Computed values

GaPd₅As (P4/mmm, tetragonal), under uniaxial strain of -0.5% in the [110] direction by SevenNet-l3i5 (machine-learned potential) -> volume 15.9 Å³ per atom
Cr4OSe3Cl4 (Pmm2) by rev-vdW-DF2 -> volume 20.0 Å³ per atom